Simulation summary

Calculations on Y-doped monoclinic ZrO₂ (P21/c) with Y on 6.25% of cation sites and charge-compensating vacancies on 1.56% of O sites (lattice-matched to the polar phase's (111) plane under +2% biaxial strain, own minimum-energy orientation, cation disorder from a single Zr₃₀Y₂O₆₃ SQS) with r²SCAN+rVV10 yield an effective coordination number of Y of 6.8, a mean bond length of Y of 2.267 Å, an effective coordination number of Zr of 6.6, a mean bond length of Zr of 2.136 Å, an effective coordination number of O of 3.3 and a mean bond length of O of 2.139 Å.
With r²SCAN+rVV10, we obtain for polar o-Hf₀.₅Zr₀.₅O₂ with 6.25% of the cations replaced by Y and 1.56% of the O sites left vacant as compensation (lattice-matched to the polar phase's (001) plane under 0% biaxial strain, own minimum-energy orientation, cation disorder from a single Hf₁₅Zr₁₅Y₂O₆₃ SQS) an effective coordination number of Y of 6.4, a mean bond length of Y of 2.257 Å, an effective coordination number of Hf of 6.7, a mean bond length of Hf of 2.131 Å, an effective coordination number of Zr of 6.6 and a mean bond length of Zr of 2.142 Å.